First-principles data

Compound & System & Functional & Remark & Number of broken back bonds in the cell \\
\hline
rearranged variant of OH/a-SiO$_{2}$ after 2.8 F-for-OH substitutions per nm² & 1.45 nm² surface cell & r2SCAN+rVV10 & one patch of a glass that a learned potential made & 0.0 \\
HCl-adsorbed rutile SnO$_{2}$(110) (surface density 2.3 HCl nm⁻², no preadsorbed species) & 1.29 nm² surface cell & r2SCAN+rVV10 & sensitive to the slab's thickness & 0.0 \\
hydroxylated β-Ga$_{2}$O$_{3}$(010) (starting terminal/bridging OH = 5.8/5.8 nm⁻²) with F substituting for OH at a coverage of 2.9 F nm⁻² & 1.37 nm² surface cell & r2SCAN+rVV10 & - & 0.0 \\
OH-terminated amorphous HfO$_{2}$ (6.7 nm⁻² initially) after OH-to-Cl exchange of 0.8 nm⁻² & 1.20 nm² surface cell & r2SCAN+rVV10 & one patch of a glass that a learned potential made & 0.0 \\